Computed values

r2SCAN on r2SCAN+rVV10 geometries predicts that a Zn atom (bonded to 2 C, and to N of the surface) of intact adsorbed ZnEt2 on β-Si3N4(10-10) with 4.5 NH2 and 4.5 NH per nm² (coverage 0.76 per nm²) has an initial-state Bader charge of Zn (no core hole) of 0.85 e, a final-state partial charge on Zn from Bader analysis, including the charge of the core hole of 1.40 e and an extra electrons in the adsorbate's Bader volumes with the core hole relative to the ground state (overestimate of charge transfer) of 0.16. r²SCAN predicts that the Cu-Li pair (Cu_Zn–Li_i) in wurtzite zinc oxide (P63mc, hexagonal) (charge state 0) has a Zn Bader charge averaged over 2 atoms located 3.5 Å from the center of the defect of 1.25 e and an O Bader charge averaged over 2 atoms located 3.8 Å from the center of the defect of -1.27 e.